HSEsol run on ZrAuIn in F-43m (remark: without LO-TO splitting) finished: highest zone-center phonon = 184 cm⁻¹